Calculated properties

Task: estimate the r2SCAN+rVV10 with HSE06 band edges result for LaCuOSe(102) covered by Bi2O2S(011).
Answer: valence offset (film less substrate) -0.860 eV and conduction offset (film less substrate) -2.15 eV

Task: estimate the r2SCAN+rVV10 result for Ia-3d Gd3Ga5O12(110) on P-4m2 AlInAs2(112) [zincblende (110)].
Answer: work of separation 1.19 J/m², shortest distance across 1.72 Å and interface dipole -0.334 eV

Q: What does r2SCAN+rVV10 give for a Nb(110)/triclinic HfZrO4(110) [baddeleyite (110)] stack, coincidence cell 3?
A: The shortest distance across is 2.06 Å and the interface dipole is 1.92 eV.

Task: estimate the r2SCAN+rVV10 with HSE06 band edges result for Cu2O(110) covered by PbF2(110).
Answer: valence offset (film less substrate) -2.44 eV and conduction offset (film less substrate) 1.03 eV

Task: estimate the r2SCAN+rVV10 result for an InSb(110)/P(010) stack.
Answer: work of separation 0.274 J/m², shortest distance across 3.41 Å and interface dipole -0.230 eV

Q: What does r2SCAN+rVV10 with HSE06 band edges give for the AuZn(110)/BaS(100) contact, coincidence cell 2 (remark: this method failed a lab check: a barrier's change between two metals on one substrate)?
A: The electron barrier is 0.828 eV and the hole barrier is 2.24 eV.

Task: estimate the r²SCAN result for NaNiSbO4 in P2/c.
Answer: mass that the first step takes up as Al 7.4 %

Q: What does r2SCAN+rVV10 with HSE06 band edges give for the Mo3Si(110)/AlInP2(100) [zincblende (110)] contact (remark: this method failed a lab check: a barrier's change between two metals on one substrate)?
A: The electron barrier is 1.02 eV and the hole barrier is 1.16 eV.

Task: estimate the r2SCAN+rVV10 with HSE06 band edges result for the Zr9S2(110)/MoO3(100) contact (remark: this method failed a lab check: a barrier's change between two metals on one substrate).
Answer: electron barrier 0.141 eV and hole barrier 3.06 eV

Q: What does r2SCAN+rVV10 with HSE06 band edges give for MgO2H2(0001) covered by WS2(0001)?
A: The valence offset (film less substrate) is 0.518 eV and the conduction offset (film less substrate) is -4.52 eV.

Task: estimate the r2SCAN+rVV10 result for monolayer InSe stacked on monolayer Cu2WS4.
Answer: binding energy 11.5 meV/Å², spacing 3.30 Å and interface dipole -0.0197 eV

Task: estimate the r2SCAN+rVV10 result for an Au(100)/NdS(100) stack.
Answer: work of separation 2.04 J/m², shortest distance across 3.18 Å and contact potential 2.69 eV

Q: What does r2SCAN+rVV10 give for a two-layer Nb2Te6I slab?
A: The normal stiffness is 45.3 GPa/nm, the shear stiffness is 15.2 GPa/nm and the gap between the layers' outermost nuclei is 1.62 Å.

Q: What does r²SCAN give for a Ti3Bi electrode on ZrO2 (remark: a learned potential made the glass)?
A: The work function of the parted electrode is 3.48 eV and the unrelaxed work of separation is 2.11 J/m².

Q: What does r2SCAN+rVV10 give for a Bi(01-12)/Zn2PN3(100) stack (remark: this method failed a lab check: work of separation)?
A: The work of separation is 0.566 J/m².

Task: estimate the r2SCAN+rVV10 with HSE06 band edges result for Fm-3m Au(100) on C2/m Sc2Si2O7(110), fit 3 (remark: this method failed a lab check: a barrier's change between two metals on one substrate).
Answer: electron barrier 2.48 eV and hole barrier 3.91 eV

Task: estimate the r2SCAN+rVV10 result for Im-3m Mo(110) on R-3m GeSb2Te4(0001).
Answer: shortest distance across 2.69 Å and interface dipole 0.197 eV

Task: estimate the r2SCAN+rVV10 result for a Ba4Sb2O(001)/Si(110) stack, coincidence cell 2.
Answer: work of separation 0.897 J/m², shortest distance across 2.79 Å and interface dipole -2.50 eV

Task: estimate the r2SCAN+rVV10 with HSE06 band edges result for hexagonal CdS(0001)A covered by BaMg2Bi2(0001).
Answer: valence offset (film less substrate) 1.94 eV and conduction offset (film less substrate) 0.321 eV

Task: estimate the r2SCAN+rVV10 result for a Si3Ge(210) [diamond structure (310)]/ThSiO4(110) stack.
Answer: work of separation 0.947 J/m², shortest distance across 1.74 Å and interface dipole 0.692 eV

Q: What does r2SCAN+rVV10 with HSE06 band edges give for I41/amd Zr9S2(110) on Fm-3m Na2Se(110) (remark: this method failed a lab check: a barrier's change between two metals on one substrate)?
A: The electron barrier is 0.246 eV and the hole barrier is 2.70 eV.

Task: estimate the r2SCAN+rVV10 result for a CoGa3(100)/body-centered cubic W(100) stack.
Answer: work of separation 4.49 J/m², shortest distance across 2.45 Å and contact potential 0.179 eV

Task: estimate the HSE06+SOC result for CdS/GaSb on CdS0.8125Te0.1875(110) (remark: this method failed a lab check: barrier for electrons).
Answer: electron barrier from the first layer into the second 0.738 eV

Task: estimate the r2SCAN+rVV10 result for a BaSe(100)/AlGaAs2(112) [zincblende (110)] stack.
Answer: work of separation 0.417 J/m², shortest distance across 2.51 Å and interface dipole -1.56 eV